First-principles data

At the r²SCAN level, orthorhombic CuNb2O6 (space group #60) shows a B/G of 1.97, a longitudinal sound velocity of 6.27 km/s, a transverse elastic wave velocity v_t of 3.45 km/s, a mean sound velocity v_m of 3.85 km/s, a Debye temperature of 510 K and a κ_min of 1.5 W/m·K.
At the r²SCAN level, Ti6AsN4 (space group Cmcm) shows a CIELAB lightness L* of 82, an a* of -1, a colour coordinate b* of 4 and a CIELAB chroma C* of 4.
According to r2SCAN+rVV10, C8H11ClCuN2O3S (space group P-1) has a magnetisation μ_0M of 0.045 T.
According to HSE06, triclinic Ag2W2O7 (space group #2) has a theoretical E_gap of 2.86 eV.
At the r2SCAN+rVV10 level, tetragonal C8H6ClNO3 (space group #78) shows an energy separation between the two highest valence bands of 0.00 eV.
At the r²SCAN level, tetragonal Ni15PtAl4 (space group #123) shows a (ρλ)_max (worst transport axis) of 22.4 ×10⁻¹⁶ Ω m² and a current spin polarisation P of 28 %.
According to r²SCAN, fct FePt has a reflectivity for light of wavelength 450 nm of 59 %, a reflectivity for light of wavelength 550 nm of 61 %, a reflectivity for light of wavelength 633 nm of 57 % and a reflectivity for light of wavelength 650 nm of 56 %.
At the r²SCAN level, orthorhombic TiNbB2 (space group #38) shows a CIELAB lightness L* of 75, an a* of 2, a colour coordinate b* of 4 and a CIELAB chroma C* of 5.
According to r2SCAN+rVV10, triclinic C30H32N2 (space group #2) has an average Bader volume per C atom of 10.4 Å3, an average Bader volume per H atom of 6.9 Å3 and an average Bader volume per N atom of 11.7 Å3.
According to r2SCAN+rVV10, La4SbAs2P (space group P2/m) has an occupation n_5d per La atom of 1.9, an occupation n_4f per La atom of 0.2, an E_F-referenced center of mass of the occupied La 4f partial DOS of -1.18 eV, an occupation n_5s per Sb atom of 1.5, an E_F-referenced center of mass of the occupied Sb 5s partial DOS of -8.30 eV and an occupation n_5p per Sb atom of 3.8.
According to r2SCAN+rVV10, tetragonal Ca2La4Sb3O2 (space group #139) has an electronic DOS at the Fermi energy of 0.25 per eV per atom.
At the r²SCAN level, monoclinic Cu5Au2Zn5 (space group #12) shows a volume-normalised absorption cross-section of a small spherical particle in water over 400–700 nm of 23 μm²/μm³ and a volume-normalised absorption cross-section of a small spherical particle in water over 700–1350 nm of 1.1 μm²/μm³.